## MnGa4 (Im-3m), +2% biaxial strain in the (001) plane
HISS results
V/N: 18.7 A^3/atom